ThNH (R-3m) by r2SCANh -> theoretical least direct gap 2.80 eV, theoretical band gap with spin-orbit coupling 2.56 eV, density 9.00 g/cm³, energy above competing phases 20 meV/atom
K4SnSe4 (P-43n) by DFT-HSE06 -> theoretical least direct gap 3.13 eV, theoretical band gap with spin-orbit coupling 3.01 eV
ScRu2Sb (Fm-3m) by DFT-HSE06 -> theoretical least direct gap 0.25 eV, theoretical band gap with spin-orbit coupling 0.13 eV
KH11C6O2 (P-1) by HSE06+D3 -> theoretical least direct gap 6.54 eV, density 1.34 g/cm³, energy above competing phases 45 meV/atom
Ac2MgSiN4 (P3121) by DFT-r2SCAN -> theoretical least direct gap 2.46 eV, theoretical band gap with spin-orbit coupling 2.42 eV
Hg2Cd2Te3Se (Pmm2) by DFT-HSE06 -> theoretical least direct gap 0.59 eV, theoretical band gap with spin-orbit coupling 0.34 eV
Ca2HfO4 (Pmc21) by DFT-HSE06 -> theoretical least direct gap 5.96 eV
LiMoO2 (Fd-3m) by r2SCAN+U -> theoretical least direct gap 3.20 eV, theoretical band gap with spin-orbit coupling 3.19 eV
K4Zn3H2F8 (I4/mmm) by DFT-HSE06 -> theoretical least direct gap 6.27 eV
Sn2GeO6 (P321) by DFT-HSE06 -> theoretical least direct gap 3.46 eV, theoretical band gap with spin-orbit coupling 3.46 eV, density 6.86 g/cm³, energy above competing phases 13 meV/atom
Be4PoSe3 (I-42m) by DFT-HSE06 -> theoretical least direct gap 2.83 eV, theoretical band gap with spin-orbit coupling 2.21 eV
Sr2BeSiF2 (P63/mmc) by DFT-HSE06 -> theoretical least direct gap 1.16 eV
Sr4Sb6O19 (Pn-3) by DFT-HSE06 -> theoretical least direct gap 4.05 eV
RbZn3GaS5 (C2/c) by DFT-HSE06 -> theoretical least direct gap 3.45 eV
Li16V3S11 (R-3m) by DFT-HSE06 -> theoretical least direct gap 3.17 eV
Ba3TaF11 (Cmc21) by DFT-HSE06 -> theoretical least direct gap 6.89 eV
Cs3Ca2F7 (I4/mmm) by DFT-HSE06 -> theoretical least direct gap 6.01 eV
BiAlI4Br2 (P-1) by DFT-HSE06 -> theoretical least direct gap 3.25 eV, theoretical band gap with spin-orbit coupling 2.12 eV
Li4Zn2InSbS8 (P2) by DFT-HSE06 -> theoretical least direct gap 2.23 eV
Al4CO4 (P21) by r2SCANh -> theoretical least direct gap 3.68 eV, density 2.88 g/cm³
CrWSiO8 (C2221) by DFT-HSE06 -> theoretical least direct gap 2.74 eV, theoretical band gap with spin-orbit coupling 2.61 eV
Zn2RhV3O8 (R-3m) by DFT-r2SCAN -> theoretical least direct gap 0.63 eV
Ag2BeSnSe4 (I-4) by DFT-HSE06 -> theoretical least direct gap 1.43 eV, theoretical band gap with spin-orbit coupling 1.37 eV
InAlSe2 (I4/mcm) by DFT-HSE06 -> theoretical least direct gap 0.32 eV
Cu2MgSnTe4 (I-4) by DFT-HSE06 -> theoretical least direct gap 0.78 eV
BaPbSe2 (Fd-3m) by DFT-HSE06 -> theoretical least direct gap 2.64 eV
Li3(CO3)(OH) (P-1) by HSE06+D3 -> theoretical least direct gap 7.46 eV, density 2.11 g/cm³
CuGe12Si16P3 (P1) by DFT-HSE06 -> theoretical least direct gap 0.80 eV, theoretical band gap with spin-orbit coupling 0.57 eV
LaCu3SeS2 (Pnma) by HSE06+D3 -> theoretical least direct gap 1.88 eV, theoretical band gap with spin-orbit coupling 1.78 eV, density 6.46 g/cm³, energy above competing phases 24 meV/atom
Ra2SnO4 (I4/mmm) by DFT-HSE06 -> theoretical least direct gap 4.22 eV
sodium tetratitanate (P-3c1) by DFT-HSE06 -> theoretical least direct gap 3.90 eV
GaB2N3 (Cmc21) by DFT-HSE06 -> theoretical least direct gap 5.58 eV, density 4.93 g/cm³